Computed values

| Compound | Space group | Theory | Result |
|---|---|---|---|
| hexagonal Ti5Ge3 | No. 193 | HSE | magnetic moment 0.1 Bohr magnetons per atom |
| monoclinic CuCd(SeO3)2 | No. 14 | BEEF-vdW | length of lattice vector a 7.547 Å; b 11.412 Å; cell length c 7.443 Å; β angle 95.18 ° |
| InVO4 | Cmcm | MS2 | calculated direct band gap 3.36 eV |
| filled skutterudite LaFe4Sb12 | - | PBEsol, at 300 K with vibrations, on the crystal relaxed again in that | average volume per atom 22 Å³ per atom |